gallium(II) sulfide (GaS), atomically thin sheet by PBE+D3 → ionisation energy 6.10 eV
BiSbSeTe$_2$, atomically thin sheet by PBE+D3 (remark: doubtful) → ionisation energy 5.09 eV
lead(II) bromide (PbBr$_2$), atomically thin sheet, two layers, parallel, Br over a deeper Br by HSE06@PBE → ionisation energy 7.48 eV
SnZnSe2, sheet, two layers, parallel, Se over Zn by HSE03 (remark: doubtful) → ionisation energy 6.58 eV